First-principles data

| Compound | Method | Remark | Harmonic free energy of adsorption at 10 Pa and 200 °C [eV] | Harmonic free energy of adsorption at 10 Pa and 300 °C [eV] | Harmonic free energy of adsorption at 10 Pa and 400 °C [eV] |
|---|---|---|---|---|---|
| SiI$_3$OH* on Si-terminated Mo$_3$Si(110) | rev-vdW-DF2 | this method missed its lab check on binding energies | -0.91 | -0.63 | -0.34 |